Relaxed structures from a DFT study of these cases:
- MoF6 adsorbed on a full inhibitor layer of butanal (bound by butanal → C4H7O* + ½ H2; 4.0 per nm²) on bare W(110)
- the reaction MoF6 → MoF5* + F* at a full inhibitor layer of butanal (bound by butanal → C4H7O* + ½ H2; 4.0 per nm²) on bare W(110)
- the reaction [C4H7O]* + MoF6 → F* + [C4H7O]MoF5* at a full inhibitor layer of butanal (bound by butanal → C4H7O* + ½ H2; 4.0 per nm²) on bare W(110)
- MoF6 adsorbed on a full inhibitor layer of butanal (bound by butanal → C4H7O* + ½ H2; 4.0 per nm²), less one molecule per cell, on bare W(110)
- the reaction MoF6 → MoF5* + F* at a full inhibitor layer of butanal (bound by butanal → C4H7O* + ½ H2; 4.0 per nm²), less one molecule per cell, on bare W(110)

They can include metastable forms and reference structures, such as a clean host or a free molecule. Learned potentials proposed many of the starting structures, and made any amorphous part.

A slab (C24F6H42MoO6W84, net moment 1 μB), relaxed in r2SCAN+rVV10 with the first 42 atoms held:
163
Lattice="12.9382 0 0 -5.9863 11.47 0 0 0 27.5" pbc="T T F"
W 3.862 0.273 6
W 11.586 0.819 6
W 6.373 1.365 6
W 1.159 1.912 6
W 8.883 2.458 6
W 3.669 3.004 6
W -1.545 3.55 6
W 6.179 4.096 6
W 0.965 4.643 6
W 8.69 5.189 6
W 3.476 5.735 6
W -1.738 6.281 6
W 5.986 6.827 6
W 0.772 7.374 6
W 8.497 7.92 6
W 3.283 8.466 6
W -1.931 9.012 6
W 5.793 9.558 6
W 0.579 10.104 6
W -4.635 10.651 6
W 3.09 11.197 6
W 0 0 8.235
W 7.724 0.546 8.235
W 2.51 1.092 8.235
W 10.235 1.639 8.235
W 5.021 2.185 8.235
W -0.193 2.731 8.235
W 7.531 3.277 8.235
W 2.317 3.823 8.235
W 10.042 4.37 8.235
W 4.828 4.916 8.235
W -0.386 5.462 8.235
W 7.338 6.008 8.235
W 2.124 6.554 8.235
W -3.09 7.101 8.235
W 4.635 7.647 8.235
W -0.579 8.193 8.235
W 7.145 8.739 8.235
W 1.931 9.285 8.235
W -3.283 9.832 8.235
W 4.441 10.378 8.235
W -0.772 10.924 8.235
W -1.552 3.558 10.446
W 8.686 5.179 10.41
W 0.777 7.38 10.439
W -1.909 9.028 10.424
W 3.858 0.276 10.497
W 11.583 0.824 10.474
W 6.352 1.328 10.456
W 1.157 1.899 10.477
W 8.873 2.467 10.47
W 3.662 2.997 10.515
W 6.182 4.072 10.487
W 0.961 4.642 10.461
W 3.49 5.721 10.478
W -1.751 6.287 10.463
W 5.978 6.824 10.502
W 8.498 7.905 10.473
W 3.289 8.471 10.462
W 5.804 9.547 10.491
W 0.575 10.105 10.469
W -4.653 10.655 10.505
W 3.081 11.202 10.452
W -0.388 5.457 12.542
W 10.231 1.652 12.557
W 7.525 3.248 12.572
W 2.253 3.841 12.615
W 7.311 5.973 12.627
W -3.09 7.081 12.559
W 4.592 7.66 12.639
W 1.948 9.272 12.558
W -3.297 9.793 12.565
W 12.917 0.015 12.682
W 7.707 0.517 12.707
W 4.965 2.137 12.706
W 2.12 6.601 12.728
W -0.586 8.152 12.726
W 2.443 1.135 12.818
W -0.229 2.761 12.767
W 10.007 4.374 12.761
W 4.832 4.9 12.812
W 7.135 8.705 12.813
W 4.455 10.42 12.752
W -0.733 10.897 12.791
O 3.453 4.43 14.312
O 1.31 0.289 14.392
C 9.593 0.377 14.405
C -1.188 4.282 14.434
C 1.127 8.052 14.445
O 5.813 8.082 14.355
H 2.589 2.311 14.512
H 10.016 1.4 14.643
C 4.333 3.367 14.582
H -0.624 5.244 14.646
C 6.337 5.71 14.629
C 6.764 7.103 14.609
C -4.214 9.377 14.601
C -3.736 10.744 14.573
O 8.209 0.4 14.749
C 3.691 2.05 14.69
O 10.393 4.472 14.673
O -0.235 8.116 14.656
H 1.619 9.049 14.679
F -0.744 10.774 14.674
C -0.509 3.084 14.949
H 5.254 5.708 14.875
C 1.897 6.898 14.92
H 7.646 9.411 14.872
C 4.446 10.774 14.942
H -3.419 7.404 15.106
H -2.929 10.992 15.242
H 7.123 3.807 15.302
H 1.22 6.131 15.306
H -2.314 8.746 15.34
H 3.818 9.957 15.312
H -1.253 2.398 15.359
H 5.019 3.609 15.382
H 7.453 7.394 15.394
H 12.42 0.012 15.513
H 8.222 5.14 15.483
H 3.693 7.923 15.533
C -3.358 8.451 15.465
H 1.354 3.986 15.565
C 7.17 4.862 15.589
F 6.41 1.903 15.745
C 3.003 7.169 15.923
C 0.595 3.305 15.966
H 3.589 6.253 16.05
C 5.508 11.146 15.981
C 3.725 1.429 16.106
H 1.095 2.348 16.141
H 4.471 0.641 16.187
H 2.748 0.967 16.258
F 8.968 2.265 16.445
H 6.114 9.105 16.439
H 11.122 0.527 16.563
Mo 7.698 0.879 16.673
F 0.565 10.905 16.934
C 6.743 5.028 17.045
C -3.692 8.498 16.955
C 5.795 10.011 16.956
H 3.251 3.304 17.125
H -0.42 4.827 17.142
C 3.897 2.43 17.25
H 5.68 4.81 17.179
H 8.221 8.188 17.167
H 1.898 8.557 17.186
C 0.054 3.852 17.286
C 2.452 7.619 17.275
H -3.571 9.517 17.333
H 4.926 2.762 17.357
H 6.91 6.053 17.387
H -3.017 7.85 17.516
H 4.897 9.77 17.525
F 3.003 11.249 17.472
H -0.7 3.182 17.706
H 7.309 4.353 17.69
H 1.772 6.868 17.685
H 6.577 10.299 17.662
H 0.852 3.971 18.022
H 3.258 7.775 17.995
H 3.62 1.945 18.188
F 7.181 1.747 18.254

A slab (C24F6H42MoO6W84), relaxed in r2SCAN+rVV10 with the first 42 atoms held:
163
Lattice="12.9382 0 0 -5.9863 11.47 0 0 0 27.5" pbc="T T F"
W 3.862 0.273 6
W 11.586 0.819 6
W 6.373 1.365 6
W 1.159 1.912 6
W 8.883 2.458 6
W 3.669 3.004 6
W -1.545 3.55 6
W 6.179 4.096 6
W 0.965 4.643 6
W 8.69 5.189 6
W 3.476 5.735 6
W -1.738 6.281 6
W 5.986 6.827 6
W 0.772 7.374 6
W 8.497 7.92 6
W 3.283 8.466 6
W -1.931 9.012 6
W 5.793 9.558 6
W 0.579 10.104 6
W -4.635 10.651 6
W 3.09 11.197 6
W 0 0 8.235
W 7.724 0.546 8.235
W 2.51 1.092 8.235
W 10.235 1.639 8.235
W 5.021 2.185 8.235
W -0.193 2.731 8.235
W 7.531 3.277 8.235
W 2.317 3.823 8.235
W 10.042 4.37 8.235
W 4.828 4.916 8.235
W -0.386 5.462 8.235
W 7.338 6.008 8.235
W 2.124 6.554 8.235
W -3.09 7.101 8.235
W 4.635 7.647 8.235
W -0.579 8.193 8.235
W 7.145 8.739 8.235
W 1.931 9.285 8.235
W -3.283 9.832 8.235
W 4.441 10.378 8.235
W -0.772 10.924 8.235
W -1.553 3.554 10.445
W 8.687 5.187 10.401
W 0.772 7.378 10.439
W -1.92 9.022 10.423
W 3.083 11.195 10.448
W 3.868 0.273 10.519
W 11.584 0.824 10.476
W 6.364 1.337 10.477
W 1.159 1.892 10.475
W 8.881 2.475 10.469
W 3.653 2.992 10.509
W 6.178 4.071 10.498
W 0.955 4.639 10.458
W 3.488 5.719 10.467
W -1.752 6.287 10.466
W 5.975 6.829 10.501
W 8.496 7.906 10.482
W 3.285 8.473 10.459
W 5.807 9.546 10.492
W 0.558 10.095 10.477
W -4.65 10.653 10.508
W -0.401 5.442 12.543
W 7.752 0.449 12.645
W 10.245 1.636 12.566
W 7.571 3.31 12.572
W 2.244 3.837 12.602
W 7.3 5.955 12.643
W -3.092 7.075 12.557
W 4.592 7.662 12.639
W 1.946 9.264 12.559
W -3.28 9.798 12.595
W 12.925 0.001 12.68
W 4.895 2.147 12.746
W 2.108 6.578 12.704
W -0.588 8.159 12.745
W -0.737 10.853 12.739
W 2.462 1.098 12.837
W -0.221 2.756 12.766
W 10 4.359 12.761
W 4.788 4.943 12.795
W 7.14 8.706 12.826
W 4.462 10.423 12.753
F 6.663 2.209 14.053
O 3.413 4.462 14.309
O 1.279 0.302 14.418
C -1.201 4.257 14.438
C 1.136 7.988 14.399
O 5.799 8.098 14.363
C 9.611 0.337 14.455
H 2.521 2.346 14.521
C 4.275 3.389 14.559
C 6.322 5.72 14.65
C 6.753 7.116 14.609
H 1.702 8.947 14.606
C -4.21 9.392 14.617
C -3.755 10.77 14.608
O 8.188 0.331 14.706
C 3.614 2.086 14.717
O 10.379 4.431 14.685
H -0.645 5.22 14.658
O -0.214 8.153 14.669
H 10.004 1.339 14.76
H 5.229 5.737 14.848
C -0.509 3.061 14.945
C 1.866 6.819 14.895
H 7.641 9.413 14.863
F -0.3 11.091 14.855
C 4.396 10.678 14.965
H 1.162 6.063 15.249
H -3.446 7.432 15.199
H 11.694 2.348 15.323
H 5.01 3.612 15.326
H 3.724 9.876 15.269
H -2.977 11.025 15.311
H 7.437 7.408 15.399
H -2.337 8.763 15.432
H 7.013 3.853 15.537
C -3.389 8.485 15.532
H 1.32 3.978 15.632
H 8.145 5.166 15.633
H 6.465 10.954 15.627
C 7.08 4.925 15.715
H 3.476 7.974 15.734
H 3.72 6.242 15.803
C 2.967 7.024 15.919
C 0.559 3.281 15.998
C 5.457 10.919 16.041
C 3.629 1.514 16.15
H 1.064 2.328 16.171
Mo 7.09 0.075 16.336
H 4.364 0.728 16.291
H 2.656 1.043 16.299
F 1.617 9.75 16.389
H 11.272 0.434 16.491
F 6.579 1.855 16.514
H 5.563 8.868 16.743
C -3.79 8.592 17.003
H 3.113 3.412 17.097
C 6.578 5.244 17.123
C 5.384 9.868 17.144
H -0.502 4.769 17.179
H 5.51 5.033 17.22
H 8.099 8.335 17.165
C 3.775 2.557 17.258
C -0.031 3.791 17.311
F 8.549 0.456 17.443
H 4.795 2.918 17.351
H 6.724 6.298 17.372
C 2.446 6.966 17.354
H -3.643 9.615 17.359
H 1.66 7.702 17.523
H 2.038 5.975 17.568
H -3.177 7.934 17.62
H 4.396 9.872 17.611
H -0.795 3.106 17.686
F -0.143 11.112 17.685
H 7.106 4.643 17.865
H 6.127 10.066 17.92
H 0.738 3.891 18.081
H 3.252 7.157 18.067
H 3.508 2.101 18.213

A slab (C24F6H42MoO6W84, net moment 1.7 μB), relaxed in r2SCAN+rVV10 with the first 42 atoms held:
163
Lattice="12.9382 0 0 -5.9863 11.47 0 0 0 27.5" pbc="T T F"
W 3.862 0.273 6
W 11.586 0.819 6
W 6.373 1.365 6
W 1.159 1.912 6
W 8.883 2.458 6
W 3.669 3.004 6
W -1.545 3.55 6
W 6.179 4.096 6
W 0.965 4.643 6
W 8.69 5.189 6
W 3.476 5.735 6
W -1.738 6.281 6
W 5.986 6.827 6
W 0.772 7.374 6
W 8.497 7.92 6
W 3.283 8.466 6
W -1.931 9.012 6
W 5.793 9.558 6
W 0.579 10.104 6
W -4.635 10.651 6
W 3.09 11.197 6
W 0 0 8.235
W 7.724 0.546 8.235
W 2.51 1.092 8.235
W 10.235 1.639 8.235
W 5.021 2.185 8.235
W -0.193 2.731 8.235
W 7.531 3.277 8.235
W 2.317 3.823 8.235
W 10.042 4.37 8.235
W 4.828 4.916 8.235
W -0.386 5.462 8.235
W 7.338 6.008 8.235
W 2.124 6.554 8.235
W -3.09 7.101 8.235
W 4.635 7.647 8.235
W -0.579 8.193 8.235
W 7.145 8.739 8.235
W 1.931 9.285 8.235
W -3.283 9.832 8.235
W 4.441 10.378 8.235
W -0.772 10.924 8.235
W -1.553 3.555 10.443
W 8.687 5.187 10.4
W 0.773 7.378 10.437
W -1.917 9.024 10.422
W 3.083 11.193 10.449
W 3.865 0.273 10.517
W 11.585 0.823 10.475
W 6.361 1.333 10.482
W 1.157 1.892 10.474
W 8.879 2.472 10.473
W 3.652 2.993 10.505
W 6.179 4.07 10.498
W 0.954 4.639 10.457
W 3.489 5.719 10.466
W -1.752 6.287 10.465
W 5.976 6.828 10.501
W 8.497 7.906 10.481
W 3.287 8.472 10.458
W 5.807 9.546 10.492
W 0.561 10.098 10.478
W -4.65 10.654 10.509
W -0.398 5.444 12.542
W 10.254 1.638 12.561
W 7.573 3.313 12.572
W 2.245 3.839 12.602
W 7.302 5.955 12.641
W -3.091 7.075 12.556
W 4.592 7.664 12.638
W 1.949 9.265 12.559
W -3.275 9.799 12.59
W 12.924 0.002 12.684
W 7.76 0.444 12.671
W 4.885 2.148 12.735
W 2.108 6.577 12.703
W -0.585 8.159 12.739
W 2.455 1.106 12.832
W -0.221 2.757 12.766
W 10.002 4.361 12.76
W 4.791 4.942 12.795
W 7.142 8.705 12.825
W 4.463 10.424 12.751
W -0.736 10.853 12.769
F 6.661 2.172 14.016
O 3.418 4.461 14.308
O 1.287 0.294 14.413
C -1.195 4.26 14.437
C 1.138 7.994 14.397
O 5.798 8.099 14.359
C 9.622 0.351 14.471
H 2.52 2.347 14.52
C 4.278 3.386 14.559
C 6.321 5.721 14.645
C 6.751 7.117 14.608
H 1.693 8.958 14.613
C -4.204 9.386 14.613
C -3.747 10.761 14.605
O 8.227 0.368 14.7
H 10.043 1.356 14.738
C 3.613 2.084 14.713
O 10.385 4.434 14.681
H -0.64 5.224 14.658
O -0.215 8.148 14.661
H 5.228 5.736 14.845
F -0.379 11.062 14.807
C -0.504 3.065 14.945
C 1.87 6.828 14.893
H 7.647 9.408 14.857
C 4.417 10.695 14.962
H 1.17 6.067 15.247
H -3.444 7.423 15.189
H 11.698 2.355 15.328
H 5.013 3.604 15.327
H 3.746 9.887 15.258
H -2.965 11.018 15.303
H 7.433 7.408 15.399
H -2.332 8.752 15.428
H 7.022 3.85 15.517
C -3.385 8.475 15.526
H 1.328 3.981 15.628
H 8.148 5.168 15.619
H 6.489 10.943 15.634
C 7.084 4.921 15.702
H 3.481 7.985 15.725
H 3.725 6.251 15.801
C 2.974 7.036 15.914
C 0.567 3.284 15.995
C 5.477 10.928 16.04
C 3.633 1.509 16.144
H 1.071 2.331 16.169
H 4.378 0.73 16.28
H 2.664 1.031 16.294
Mo 7.09 0.091 16.378
F 1.669 9.753 16.357
H 11.301 0.447 16.483
F 6.583 1.906 16.471
H 5.549 8.88 16.759
C -3.788 8.579 16.996
H 3.118 3.408 17.092
C 6.584 5.228 17.113
H -0.489 4.776 17.176
H 5.516 5.016 17.209
H 8.098 8.333 17.155
C 5.378 9.886 17.151
C 3.776 2.551 17.254
H 4.799 2.904 17.349
C -0.02 3.797 17.309
C 2.451 6.987 17.348
H 6.731 6.28 17.371
H -3.631 9.598 17.357
F 8.582 0.52 17.455
H 1.669 7.728 17.51
H 2.042 5.997 17.569
H -3.183 7.911 17.611
H 4.385 9.909 17.606
H -0.785 3.114 17.685
F -0.137 11.094 17.711
H 7.113 4.618 17.847
H 6.116 10.08 17.932
H 0.75 3.896 18.077
H 3.258 7.182 18.06
H 3.503 2.093 18.207

A slab (C20F6H35MoO5W84), relaxed in r2SCAN+rVV10 with the first 42 atoms held:
151
Lattice="12.9382 0 0 -5.9863 11.47 0 0 0 25" pbc="T T F"
W 3.862 0.273 6
W 11.586 0.819 6
W 6.373 1.365 6
W 1.159 1.912 6
W 8.883 2.458 6
W 3.669 3.004 6
W -1.545 3.55 6
W 6.179 4.096 6
W 0.965 4.643 6
W 8.69 5.189 6
W 3.476 5.735 6
W -1.738 6.281 6
W 5.986 6.827 6
W 0.772 7.374 6
W 8.497 7.92 6
W 3.283 8.466 6
W -1.931 9.012 6
W 5.793 9.558 6
W 0.579 10.104 6
W -4.635 10.651 6
W 3.09 11.197 6
W 0 0 8.235
W 7.724 0.546 8.235
W 2.51 1.092 8.235
W 10.235 1.639 8.235
W 5.021 2.185 8.235
W -0.193 2.731 8.235
W 7.531 3.277 8.235
W 2.317 3.823 8.235
W 10.042 4.37 8.235
W 4.828 4.916 8.235
W -0.386 5.462 8.235
W 7.338 6.008 8.235
W 2.124 6.554 8.235
W -3.09 7.101 8.235
W 4.635 7.647 8.235
W -0.579 8.193 8.235
W 7.145 8.739 8.235
W 1.931 9.285 8.235
W -3.283 9.832 8.235
W 4.441 10.378 8.235
W -0.772 10.924 8.235
W 6.361 1.338 10.43
W -1.543 3.554 10.444
W 8.706 5.198 10.425
W 0.768 7.373 10.434
W 3.076 11.202 10.445
W 3.857 0.264 10.494
W 11.603 0.823 10.477
W 1.169 1.907 10.467
W 8.873 2.465 10.47
W 3.666 3.011 10.502
W 6.185 4.075 10.487
W 0.965 4.642 10.469
W 3.495 5.721 10.488
W -1.752 6.276 10.466
W 5.971 6.816 10.49
W 8.502 7.916 10.486
W 3.276 8.467 10.466
W -1.957 9.016 10.482
W 5.799 9.545 10.467
W 0.569 10.114 10.476
W -4.646 10.658 10.488
W 10.246 1.645 12.547
W 12.919 0.015 12.647
W 7.534 3.254 12.572
W 2.283 3.849 12.629
W -0.385 5.427 12.565
W 7.319 5.967 12.601
W -0.589 8.107 12.648
W 1.954 9.268 12.574
W 2.496 1.11 12.702
W 5.001 2.129 12.669
W 2.129 6.606 12.745
W -3.084 7.082 12.708
W 4.609 7.65 12.657
W 7.079 8.764 12.684
W -3.341 9.841 12.694
W 4.399 10.4 12.696
W -0.72 10.925 12.713
W 7.714 0.512 12.781
W -0.189 2.722 12.786
W 10.036 4.353 12.754
W 4.831 4.904 12.813
O 3.51 4.291 14.347
O 5.953 8.095 14.327
C 9.558 0.412 14.43
C -1.183 4.26 14.462
C 1.316 8.012 14.481
H 10.053 1.427 14.603
C 3.798 1.879 14.645
H 2.661 1.974 14.618
C 4.358 3.222 14.624
C 6.886 7.101 14.602
O -0.082 7.989 14.597
F -0.875 10.364 14.634
O 8.204 0.488 14.698
O 10.39 4.385 14.677
H -0.653 5.228 14.716
C 6.416 5.723 14.65
F -3.093 7.176 14.754
H 1.717 9.01 14.798
F -3.244 9.727 14.75
H 5.325 5.735 14.873
C 4.386 10.753 14.887
H 12.296 0.287 14.957
C -0.501 3.058 14.957
C 2.024 6.834 14.966
H 7.138 3.766 15.261
H 7.659 7.422 15.298
H -1.241 2.381 15.383
H 5.062 3.461 15.416
H 1.32 6.097 15.358
H 3.793 10.02 15.438
H 1.418 3.89 15.504
H 8.269 5.077 15.51
H 3.867 7.795 15.546
C 7.21 4.818 15.588
Mo -1.734 8.561 15.6
H 6.291 10.115 15.614
C 5.712 11.038 15.569
H 3.731 0.095 15.835
H 5.282 0.897 15.863
C 4.203 1.072 15.879
C 0.642 3.248 15.935
C 3.158 7.062 15.945
H 1.11 2.271 16.086
H 3.708 6.124 16.063
F -1.369 6.966 16.503
F -0.559 9.391 16.791
F -3.065 8.782 16.91
C 11.55 0.148 16.975
H 10.948 1.06 16.974
C 6.762 4.947 17.043
C 3.806 1.739 17.196
H 5.702 4.705 17.163
H -0.266 4.808 17.152
H 2.099 8.471 17.225
H 2.724 1.832 17.291
H 4.237 2.736 17.309
C 0.184 3.82 17.275
C 2.64 7.524 17.307
H 12.524 0.377 17.414
H 6.911 5.969 17.397
H 5.063 10.895 17.622
H -0.563 3.173 17.741
H 7.337 4.281 17.687
H 1.944 6.793 17.726
H 4.158 1.128 18.029
H 1.026 3.914 17.966
H 3.461 7.659 18.014

A slab (C20F6H35MoO5W84), relaxed in r2SCAN+rVV10 with the first 42 atoms held:
151
Lattice="12.9382 0 0 -5.9863 11.47 0 0 0 25" pbc="T T F"
W 3.862 0.273 6
W 11.586 0.819 6
W 6.373 1.365 6
W 1.159 1.912 6
W 8.883 2.458 6
W 3.669 3.004 6
W -1.545 3.55 6
W 6.179 4.096 6
W 0.965 4.643 6
W 8.69 5.189 6
W 3.476 5.735 6
W -1.738 6.281 6
W 5.986 6.827 6
W 0.772 7.374 6
W 8.497 7.92 6
W 3.283 8.466 6
W -1.931 9.012 6
W 5.793 9.558 6
W 0.579 10.104 6
W -4.635 10.651 6
W 3.09 11.197 6
W 0 0 8.235
W 7.724 0.546 8.235
W 2.51 1.092 8.235
W 10.235 1.639 8.235
W 5.021 2.185 8.235
W -0.193 2.731 8.235
W 7.531 3.277 8.235
W 2.317 3.823 8.235
W 10.042 4.37 8.235
W 4.828 4.916 8.235
W -0.386 5.462 8.235
W 7.338 6.008 8.235
W 2.124 6.554 8.235
W -3.09 7.101 8.235
W 4.635 7.647 8.235
W -0.579 8.193 8.235
W 7.145 8.739 8.235
W 1.931 9.285 8.235
W -3.283 9.832 8.235
W 4.441 10.378 8.235
W -0.772 10.924 8.235
W 6.371 1.358 10.41
W -1.543 3.549 10.441
W 8.701 5.195 10.422
W 0.768 7.37 10.441
W 3.078 11.205 10.445
W 3.86 0.258 10.501
W 11.606 0.818 10.476
W 1.173 1.9 10.466
W 8.872 2.463 10.472
W 3.666 3.02 10.493
W 6.183 4.086 10.485
W 0.958 4.643 10.471
W 3.486 5.724 10.488
W -1.754 6.271 10.462
W 5.966 6.819 10.497
W 8.507 7.924 10.505
W 3.275 8.467 10.461
W -1.957 9.006 10.495
W 5.797 9.544 10.471
W 0.571 10.119 10.467
W -4.639 10.643 10.513
W 10.246 1.626 12.544
W 12.922 0.008 12.649
W 7.532 3.257 12.57
W 2.278 3.842 12.635
W -0.395 5.431 12.577
W 7.299 5.968 12.597
W 4.574 7.648 12.648
W 1.941 9.284 12.555
W -0.734 10.975 12.602
W 2.498 1.121 12.674
W 5.006 2.162 12.663
W 10.038 4.326 12.745
W -3.053 7.069 12.689
W -0.594 8.088 12.663
W 7.07 8.752 12.697
W 4.402 10.406 12.701
W 7.695 0.516 12.788
W -0.184 2.715 12.773
W 4.808 4.902 12.83
W 2.09 6.612 12.759
W -3.37 9.839 12.824
O 5.891 8.108 14.321
F -1.741 10.289 14.301
C 9.578 0.418 14.434
O 3.447 4.298 14.362
C -1.173 4.203 14.455
C 1.209 8.134 14.458
H 10.073 1.429 14.614
C 4.367 3.302 14.64
C 6.392 5.744 14.642
C 6.845 7.131 14.589
O -0.165 8.37 14.61
O 8.221 0.497 14.695
C 3.993 1.892 14.658
O 10.395 4.276 14.665
H -0.68 5.19 14.708
F -3.254 6.828 14.707
H 1.764 9.089 14.695
H 2.873 1.769 14.754
F -3.796 9.368 14.829
H 5.299 5.759 14.872
C 4.399 10.754 14.892
H 12.32 0.268 14.972
C -0.445 3.031 14.955
C 1.833 6.92 14.975
H 7.109 3.795 15.273
H 7.604 7.463 15.296
H -1.155 2.326 15.387
H 5.056 3.607 15.422
H 1.081 6.236 15.372
H 3.803 10.018 15.435
H 1.412 3.987 15.49
H 8.248 5.102 15.501
Mo -2.041 8.302 15.497
C 7.19 4.849 15.589
H 3.715 7.795 15.559
H 6.295 10.099 15.627
C 5.724 11.027 15.579
H 4.827 0.134 15.679
C 4.717 1.199 15.822
H 5.736 1.601 15.86
C 0.701 3.275 15.919
H 1.252 2.337 16.046
C 2.971 7.099 15.963
H 3.479 6.137 16.083
F -1.248 6.808 16.3
F -1.219 9.522 16.659
F -3.34 8.076 16.824
C 11.562 0.138 16.985
H 10.966 1.054 16.983
C 6.756 4.997 17.046
H 3.014 0.965 17.142
C 3.996 1.446 17.144
H -0.304 4.734 17.183
H 5.698 4.753 17.183
H 1.968 8.561 17.223
H 3.848 2.513 17.336
C 0.223 3.782 17.279
C 2.469 7.594 17.318
H 12.535 0.361 17.427
H 6.91 6.023 17.385
H 5.067 10.888 17.631
H -0.462 3.07 17.744
H 7.341 4.34 17.692
H 1.743 6.896 17.742
H 4.564 1.023 17.973
H 1.067 3.926 17.958
H 3.291 7.705 18.028

A slab (C20F6H35MoO5W84, net moment 1.7 μB), relaxed in r2SCAN+rVV10 with the first 42 atoms held:
151
Lattice="12.9382 0 0 -5.9863 11.47 0 0 0 25" pbc="T T F"
W 3.862 0.273 6
W 11.586 0.819 6
W 6.373 1.365 6
W 1.159 1.912 6
W 8.883 2.458 6
W 3.669 3.004 6
W -1.545 3.55 6
W 6.179 4.096 6
W 0.965 4.643 6
W 8.69 5.189 6
W 3.476 5.735 6
W -1.738 6.281 6
W 5.986 6.827 6
W 0.772 7.374 6
W 8.497 7.92 6
W 3.283 8.466 6
W -1.931 9.012 6
W 5.793 9.558 6
W 0.579 10.104 6
W -4.635 10.651 6
W 3.09 11.197 6
W 0 0 8.235
W 7.724 0.546 8.235
W 2.51 1.092 8.235
W 10.235 1.639 8.235
W 5.021 2.185 8.235
W -0.193 2.731 8.235
W 7.531 3.277 8.235
W 2.317 3.823 8.235
W 10.042 4.37 8.235
W 4.828 4.916 8.235
W -0.386 5.462 8.235
W 7.338 6.008 8.235
W 2.124 6.554 8.235
W -3.09 7.101 8.235
W 4.635 7.647 8.235
W -0.579 8.193 8.235
W 7.145 8.739 8.235
W 1.931 9.285 8.235
W -3.283 9.832 8.235
W 4.441 10.378 8.235
W -0.772 10.924 8.235
W 6.358 1.336 10.434
W -1.544 3.553 10.442
W 8.705 5.198 10.426
W 0.77 7.372 10.433
W 3.077 11.203 10.445
W 3.855 0.264 10.496
W 11.601 0.824 10.478
W 1.168 1.906 10.468
W 8.872 2.465 10.469
W 3.667 3.01 10.503
W 6.185 4.075 10.487
W 0.964 4.641 10.468
W 3.498 5.721 10.484
W -1.755 6.274 10.462
W 5.971 6.817 10.493
W 8.499 7.92 10.487
W 3.278 8.465 10.469
W -1.954 9.017 10.481
W 5.797 9.546 10.469
W 0.574 10.116 10.471
W -4.649 10.659 10.485
W 10.243 1.649 12.547
W 12.918 0.017 12.648
W 7.529 3.256 12.572
W 2.283 3.852 12.627
W -0.392 5.423 12.555
W 7.327 5.966 12.606
W -0.574 8.108 12.619
W 1.945 9.275 12.571
W 2.489 1.107 12.702
W 4.999 2.128 12.67
W 2.13 6.6 12.74
W -3.08 7.083 12.72
W 4.604 7.653 12.668
W 7.083 8.768 12.681
W -3.331 9.836 12.704
W 4.392 10.4 12.698
W -0.724 10.909 12.731
W 7.713 0.515 12.777
W -0.19 2.727 12.789
W 10.028 4.355 12.756
W 4.834 4.903 12.817
O 3.508 4.302 14.349
O 5.975 8.086 14.329
C 9.553 0.416 14.432
C -1.193 4.27 14.464
C 1.171 8.002 14.458
H 10.05 1.433 14.599
C 3.789 1.887 14.644
H 2.653 1.986 14.613
C 4.354 3.229 14.623
C 6.906 7.088 14.608
O -0.225 7.95 14.616
F -0.82 10.403 14.647
O 8.201 0.494 14.694
O 10.377 4.387 14.678
H -0.67 5.236 14.722
C 6.423 5.716 14.66
F -2.929 7.259 14.738
H 1.569 9.006 14.767
F -3.181 9.735 14.751
H 12.297 0.285 14.935
H 5.333 5.739 14.887
C 1.947 6.853 14.934
C 4.379 10.759 14.89
C -0.509 3.066 14.956
H 7.134 3.752 15.262
H 1.28 6.082 15.329
H 7.68 7.408 15.303
H -1.247 2.387 15.381
H 5.056 3.464 15.418
H 3.786 10.029 15.445
H 1.411 3.898 15.506
H 8.271 5.055 15.519
H 3.758 7.88 15.5
C 7.211 4.802 15.595
H 6.29 10.114 15.598
C 5.714 11.039 15.555
H 3.705 0.108 15.837
H 5.262 0.902 15.872
C 4.185 1.081 15.881
C 0.631 3.262 15.938
C 3.072 7.132 15.913
Mo -1.727 8.695 15.878
H 3.653 6.213 16.037
H 1.095 2.285 16.1
F -1.487 7.119 16.838
F -0.425 9.526 16.936
C 11.576 0.156 16.961
H 10.977 1.069 16.967
C 6.758 4.927 17.048
H -0.281 4.836 17.138
F -3.091 9.162 17.117
C 3.785 1.747 17.198
H 5.696 4.695 17.163
H 1.984 8.528 17.185
H 2.704 1.851 17.288
H 4.227 2.739 17.319
C 0.167 3.848 17.27
C 2.548 7.596 17.272
H 12.557 0.381 17.384
H 6.915 5.946 17.409
H 5.097 10.906 17.618
H -0.583 3.207 17.739
H 7.325 4.253 17.691
H 1.873 6.853 17.702
H 4.126 1.127 18.028
H 1.005 3.949 17.964
H 3.369 7.757 17.974
